First-principles data

compound	symmetry	system	theory	remark	substitution energy [eV]
HfSiC2	P3m1	Al_Si center (site 1 of 2), 1 in 18	PET-OMat-S (machine-learned potential)	-	0.49
MoSTe	P3m1	Sb_Te center (site 3 of 4), 1 in 12	PBE+D3(BJ)	-	0.99
CaMg2S3O12	P63/m	Li substituting for Mg, 1 in 4	DFT-PBE	-	3.71
Sn3GeO8	Immm	Ta substituting for Sn (site 2 of 2), 1 in 6	DFT (LDA)	-	-4.06
delafossite silver indium oxide	-	Ge_In center, 1 in 7	r²SCAN+rVV10	-	0.58
ordered Si0.5Ge0.5	Pmm2	As_Ge center (site 3 of 4), 1 in 12	DFT (LDA)	-	0.50
ordered In0.875Ga0.125As	Pmm2	Se_As center (site 5 of 6), 1 in 16	DFT-PBEsol	doubtful	-0.06
In3Ga2AlAs6	P3m1	Te substituting for As (site 6 of 6), 1 in 18	DFT-r2SCAN	doubtful: it includes the strain energy of another functional's geometry	0.88
MgSnN2 (magnesium tin nitride)	P-6m2	O_N center (next to 3 Mg and 2 Sn), 1 in 16	DFT-PBEsol	-	-3.69
ordered Ge1.5Si1.5N4	Imm2	Bi_Ge center (4-fold site), 1 in 6	DFT-r2SCAN	-	5.14
buetschliite (K2CaC2O6)	-	Ba_K center, 1 in 8	DFT-PBEsol	doubtful: it includes the strain energy of another functional's geometry	0.85
Ti4Pt4Ge3Si	Amm2	Sc substituting for Ti (site 2 of 3), 1 in 8	MACE-MPA-0+D3(BJ) (machine-learned potential)	-	-0.63
ZrSnSe3Te	P3m1	In_Sn center, 1 in 4	SevenNet-l3i5 (machine-learned potential)	doubtful: it includes the strain energy of another functional's geometry	0.07
GaBP2	R3m	Mg substituting for Ga, 1 in 7	PET-OMat-S (machine-learned potential)	-	0.81
CdSnAs2 (cadmium tin diarsenide)	R-3m	Al_Sn center, 1 in 7	DFT-r2SCAN	doubtful: it includes the strain energy of another functional's geometry	-0.26
ScCu2N2Cl	P-6m2	Zr_Sc center, 1 in 4	DFT-PBEsol	-	-0.56
W2MoGeSi5	P1	In substituting for Ge, 1 in 4	r²SCAN+SOC	doubtful: it includes the strain energy of another functional's geometry	1.48
Hf3ZrSe8	P2/m	S substituting for Se (site 2 of 4), 1 in 16	r²SCAN+rVV10	doubtful: it includes the strain energy of another functional's geometry	-0.48
ThSc3As4	Pm-3m	La_Th center, 1 in 4	DFT-r2SCAN	doubtful	-0.10
Ge2Si5	Imm2	P_Ge center (site 4 of 4), 1 in 8	DFT-r2SCAN	-	0.33
InGaAl2N4	P-42m	Ge_Ga center, under +1% of biaxial strain in the (001) plane, 1 in 4	PET-OMat-S (machine-learned potential)	-	1.07
ordered Mg0.5Zn0.5Se	P3m1	Cu_Zn center, 1 in 9	DFT-r2SCAN	-	2.00
NbSi3C4	P3m1	Ta_Nb center, 1 in 4	DFT-PBE	doubtful: it includes the strain energy of another functional's geometry	-0.25
Al6PAs3Sb2	P1	Sn substituting for As (site 3 of 3), 1 in 6	DFT (LDA)	doubtful: it includes the strain energy of another functional's geometry	1.95